Within r2SCAN, a (1 0 0)-oriented surface of ordered Mg0.25Hg0.75Te (P-43m) (remark: on (100), nearest to Hg and Te) is found to have a DFT-r2SCAN reaction barrier for H2 dissociation starting from the free molecule and clean surface of 1.584 eV, a dissociative chemisorption energy of H2 with fragments on neighbouring sites at the r²SCAN level of 0.96 eV and an E_TS for H2 dissociation in r2SCAN of 1.58 eV.

Nb6RuZn (Pm-3) was studied in r2SCAN, where its bulk modulus B equals 195 GPa.